Simulation summary

Task: estimate the r2SCAN+rVV10 result for Zr3Se4TeS in Cm.
Answer: lowest optical phonon at the zone centre (negative if imaginary) 65.99 cm⁻¹

Task: estimate the r²SCAN result for Hf4SnPbAs6 in I-42m (-0.8% biaxial strain in the (100) plane) (remark: without LO-TO splitting).
Answer: highest zone-center phonon frequency 241 cm-1

Task: estimate the HLE17 result for TaWS2Se2 in P3m1 (+3% biaxial strain in the (0001) plane).
Answer: density of states within about 0.2 eV of the Fermi level 0.534 states/eV per atom

Q: What does r²SCAN give for SnPbSi2O8 in Cmm2?
A: The hole mass (harmonic mean over directions) is 1.679 m_e.